## monoclinic NaBiSn₂O₆ (C2/m)
MACE-MPA-0 (machine-learned potential) results
G_Hill: 27.57 GPa
Young's modulus E in the Hill approximation: 69.40 GPa
Hill-averaged Poisson ratio: 0.259
polycrystalline longitudinal elastic wave velocity vl: 3.907 km/s
shear sound speed (polycrystalline): 2.229 km/s
ΘD (elastic): 287.3 K

## orthorhombic CdAl₂Se₂Te₂ (Ama2), C2 site ordering, fraction of unlike pairs = 50%
PET-OMAD-S (machine-learned potential) results
G_Hill: 16.61 GPa
Young's modulus E in the Hill approximation: 42.59 GPa
max. Γ phonon freq. (computed cell): 376.3 cm⁻¹
energy measured from that of the C2 ordering with an unlike-pair fraction of 67%: 42.93 meV/atom